First-principles data

tetragonal BaMoO4 in I4_1/a, tetragonal, at a pressure of 16 GPa
functional: DFT-PBEsol
theoretical band gap: 3.9 eV
experiment: BaMoO4 (scheelite, I41/a) at ambient pressure: optical gap = 4.3 eV (powder, solid-state synthesis at 900 C, crystallite size 154 nm, UV-Vis absorption)